First-principles data

a free-standing (100) film of 6 cation layers cut from monoclinic (P21/c) HfO2 (with 1 × (O replaced by 2 Cl) on each face per 27 Å² cell) was studied in r2SCAN on r2SCAN+rVV10 geometries (remark: not checked against measurements), where its surface formation energy (mean of both faces, relative to the crystal and free HCl and H2O at 0 K) equals 1.16 J/m2, its E_form referenced to monoclinic P21/c bulk and free molecular HCl and H₂O at 0 K equals 328.3 meV per cation, its formation energy of the Cl-substituted slab from the clean slab and HCl with loss of H₂O, per O replaced by 2 Cl (negative if favourable) equals -1.366 eV and its magnitude of the vacuum potential step across the slab equals 0.00 eV.
Within one-shot HSE06 on r2SCAN+rVV10 orbitals and geometries, a free-standing (010) film of 6 cation layers cut from polar orthorhombic (Pca21) Hf0.5Zr0.5O2 (polar axis c, Hf and Zr in alternate planes, with 1 × (3 O replaced by 2 N) on each face per 27 Å² cell) (remark: not checked against measurements) is found to have a surface formation energy (mean of both faces, relative to the crystal and free NH3 and H2O at 0 K) of 4.57 J/m2, an E_form referenced to monoclinic P21/c bulk and free molecular NH₃ and H₂O at 0 K of 1328.4 meV per cation, an energy of the uncleaved crystal above the bulk monoclinic phase (space group P21/c) of 66.1 meV per cation, a total energy change from the clean film per replacement of 3 O by 2 N, with NH₃ uptake and H₂O release (exothermic if negative) of 4.535 eV and an ionization energy shift with respect to the bare film (referenced to the bulk band edge, average of both faces) of -1.00 eV.
a slab model of the orthorhombic Pca21 ZrO₂ (111) surface (free-standing, 5 cation layers) (polar axis along c, under +1.5% biaxial strain, 1 OH⁻ adsorbed on the positive surface and 1 H⁺ on the negative surface per 47 Å² cell) was studied in LDA on r2SCAN+rVV10 geometries (remark: not checked against measurements), where its surface formation energy (mean of both faces, relative to the equally strained crystal and free H2O at 0 K) equals 1.18 J/m2, its energy relative to the bulk monoclinic (P21/c) phase without strain and free H2O at 0 K equals 424.0 meV per cation, its parent-crystal energy at the film's strain, referenced to the bulk monoclinic P21/c phase at zero strain equals 77.5 meV per cation and its ΔE per surface charge pair added by H₂O uptake, vs. the bare slab (negative if favorable) equals -2.055 eV.